According to MS2, a two-dimensional crystal of ordered CdI<sub>1.5</sub>Cl<sub>0.5</sub> in R-3m, No. 166 (2-layer stack) has an electron effective mass of 0.45 m0.

At the revTPSS level, a sheet of As4SeS5 shows an electron effective mass of 0.79 m0.

According to PBE+D3(BJ), LiAgI<sub>2</sub>O<sub>6</sub> in P3, No. 143 has an electron effective mass of 1.09 m0.

According to PBE, Ag<sub>2</sub>CS<sub>3</sub> in Cmc2<sub>1</sub>, No. 36 (remark: doubtful: the gap is so narrow that the bands may be inverted) has an electron effective mass of 0.73 m0.

According to RPBE, ordered Mg<sub>0.4</sub>Hg<sub>0.2</sub>Zn<sub>0.4</sub>Te in R3m, No. 160 has an electron effective mass of 0.09 m0.

At the r2SCAN level, Zn5CdW2N8 in P1 shows an electron effective mass of 0.81 m0.

At the PBEsol level, ordered GeSe<sub>0.5</sub>S<sub>1.5</sub> in C2, No. 5 shows an electron effective mass of 0.68 m0.

At the PBE+D3(BJ) level, Mg<sub>3</sub>CdZn<sub>2</sub>O<sub>6</sub> in P3m1, No. 156 shows an electron effective mass of 0.30 m0.

At the revPBE level, ordered Sb<sub>2</sub>Se<sub>1.5</sub>Te<sub>1.5</sub> in C2/m, No. 12 (remark: doubtful: the gap is so narrow that the bands may be inverted) shows an electron effective mass of 0.12 m0.

At the PBEsol level, ordered Zn<sub>0.75</sub>Cd<sub>0.25</sub>Te<sub>0.75</sub>Se<sub>0.25</sub> in R3m, No. 160 shows an electron effective mass of 0.08 m0.

According to revPBE, ScInGeSiO7 in P1 has an electron effective mass of 0.45 m0.

According to PBE+D3(BJ), a two-dimensional crystal of ordered Mg<sub>0.5</sub>Zn<sub>0.5</sub>Cl<sub>2</sub> in C2/m, No. 12 (layer count 1) has an electron effective mass of 0.48 m0.

At the PBEsol level, Sc<sub>3</sub>PO<sub>7</sub> in R3m, No. 160 (remark: doubtful) shows an electron effective mass of 4.63 m0.

At the PW91 level, CdZnGeO4 in Pmma shows an electron effective mass of 0.18 m0.

At the GLLB-SC level, a two-dimensional crystal of ordered MoS<sub>1.5</sub>Te<sub>0.5</sub> in Cm, No. 8 (layer count 1) shows an electron effective mass of 0.56 m0.

According to PBEsol, 2H-MoTe<sub>2</sub> has an electron effective mass of 0.49 m0.

At the PBEsol+D3 level, Cd<sub>3</sub>SSe<sub>2</sub> in Cmc2<sub>1</sub>, No. 36 shows an electron effective mass of 0.07 m0.

According to r2SCAN, MgCdZnTe<sub>3</sub> in Imm2, No. 44 has an electron effective mass of 0.14 m0.

At the r2SCAN level, ZrSnGe<sub>2</sub>O<sub>8</sub> in C222, No. 21 shows an electron effective mass of 0.39 m0.

According to PBE+D3, ilmenite-type MgGeO<sub>3</sub> in R-3, No. 148 has an electron effective mass of 0.36 m0.

According to rev-vdW-DF2, a two-dimensional crystal of GeTiO<sub>3</sub> in R-3, No. 148 (layer count 1) has an electron effective mass of 3.08 m0.

According to LDA (VWN), a two-dimensional crystal of β-ZrNCl (2-layer stack) has an electron effective mass of 0.59 m0.

According to r2SCAN, InScGa<sub>2</sub>O<sub>6</sub> in R3, No. 146 has an electron effective mass of 0.32 m0.

At the PBE+D3(BJ) level, ordered BeCd<sub>0.5</sub>Zn<sub>0.5</sub>Te<sub>2</sub> in Cm, No. 8 shows an electron effective mass of 0.19 m0.

At the rVV10 level, MgSn<sub>2</sub>GeO<sub>4</sub> in Pm, No. 6 shows an electron effective mass of 0.41 m0.

At the PBE+D3(BJ) level, W<sub>2</sub>MoS<sub>4</sub>Se<sub>2</sub> in Cm, No. 8 shows an electron effective mass of 0.57 m0.

At the PBE+D3(BJ) level, a sheet of 2H-WSSe in P63mc (2 layers) shows an electron effective mass of 0.61 m0.

At the SCAN level, a two-dimensional crystal of ordered Sn<sub>0.5</sub>Ge<sub>0.5</sub>Se in P2<sub>1</sub>/m, No. 11 (2-layer stack) shows an electron effective mass of 0.18 m0.

At the r²SCAN+rVV10 level, ordered Mg<sub>0.5</sub>CdZn<sub>0.5</sub>SO in Amm2, No. 38 shows an electron effective mass of 0.20 m0.

At the LDA level, ordered GaTe<sub>0.25</sub>Se<sub>0.5</sub>S<sub>0.25</sub> in Cm, No. 8 shows an electron effective mass of 0.12 m0.

At the PBE level, MgAlInS<sub>4</sub> in Imma, No. 74 shows an electron effective mass of 0.37 m0.

At the LDA level, MgCdZn3S5 in R3m shows an electron effective mass of 0.17 m0.